DFT results

Compound & Method & Remark & Ni-Cl bond length in the transition state (breaking bond) [Å] & Forming Al-Cl bond distance at the TS [Å] & Transition-state net Bader charge of the adsorbate [e] & Zero-point energy contribution to the forward activation barrier [eV] \\
\hline
AlCl2* + NiCl2* → AlCl3* + NiCl* step on the (100) surface of NiAl with Al termination & rev-vdW-DF2 & the saddle has no imaginary mode on a rigid slab; the saddle is only one stage's, and another may be higher; DFT didn't follow the whole path & 2.36 & 3.42 & -3.04 & -0.01 \\